Calculated properties

* cubic BAs (space group F-43m), Ti on B's site, net spin 0 μB at charge +1 and 1 μB at charge 0, in a metastable form at charge +1: r²SCAN (remark: such energies were too low in their lab check) vertical photoluminescence energy for electron capture at charge +1 1.12 eV, vertical photoionization energy for electron emission from charge state 0 1.19 eV, vertical emission energy for radiative capture of a hole by the defect in charge state 0 0.19 eV, vertical photoionisation energy for hole release from charge state +1 0.26 eV
* hexagonal tantalum diboride (space group P6/mmm, no. 191), Zn diffusing by the vacancy mechanism, Ta-site substitutional–vacancy pair, vacancy also on the Ta site: r²SCAN (remark: this method missed its lab check; the ideal crystal is unstable in this method; an upper bound) diffusion activation energy at constant vacancy concentration 5.31 eV
* NH2- and NH-covered beta-phase Si3N4(10-10) (4.5 and 4.5 per nm², respectively), Cl atom (bonded to Al; accepting an H bond from N; one of 3 alike) of intact adsorbed AlCl3, areal coverage of 0.76 per square nanometer: r²SCAN ΔSCF on r²SCAN+rVV10 geometries (remark: its lab check passed, but had no case like this) Cl 2p3/2 core ionization energy (relative to the vacuum level of the surface with no adsorbate, calibrated using one experimental peak) 202.47 eV
* reaction MoH2Cp2* → MoH2(Cp)* + (Cp)* on Mo(110): optB88-vdW//rev-vdW-DF2 (remark: the same calculation in rev-vdW-DF2 missed its lab check; it probably has a faster way to split) TS energy vs. gas-phase reactant -4.15 eV
* interstitial H in amorphous Ga-Zn-O with an Ga/Zn atomic ratio of 2/1, mean over samples: HISS + transition-state theory with r²SCAN prefactors (remark: a learned potential made the glass; the activation energy is too high, to judge by measurements) log10(D [cm²/s]) (q = +1, T = 100 °C) -19.2, log10(D [cm²/s]) (q = +1, T = 200 °C) -15.4
* h-boron nitride (space group P63/mmc, no. 194), C-H pair (C_N–H_i), expt. lattice, charge state -1, total spin 1/2, point group ≈ C3v: r²SCAN on HSE06 geometries (remark: this charge is never the stable one) N↑ − N↓ summed over all B atoms 0.66 electrons, N↑ − N↓ summed over all C atoms 0.07 electrons, N↑ − N↓ summed over all H atoms 0.19 electrons, N↑ − N↓ summed over all N atoms 0.08 electrons
* anatase titanium dioxide (space group I41/amd, no. 141), Pd at the Ti position (PdTi): HSE (remark: this charge state isn't settled) shortest Pd–O bond length, q = +1 1.92 angstrom, Pd dopant offset from the lattice site at q = +1 0.06 angstrom, shortest Pd–O bond length, q = 0 1.97 angstrom, Pd dopant offset from the lattice site at q = 0 0.00 angstrom, shortest Pd–O bond length, q = -1 1.98 angstrom, Pd dopant offset from the lattice site at q = -1 0.00 angstrom
* N dangling bond (backed by two Si) with added H near the interface of Si3N4 on the polar faces of Al0.25Ga0.75N, 2.6 Å deep in a-Si3N4 on N-face Al0.25Ga0.75N (000-1), interface 2: HISS (remark: one site in one model; a lower structure may be missing; not checked against measurements) passivation energy referenced to molecular H2 (negative = exothermic, EF at mid-gap of Al0.25Ga0.75N) -1.84 eV